First-principles data

Co₂Ag₂Cu (space group C2/m)
functional: EAM (force field)
bulk modulus B_0: 135 GPa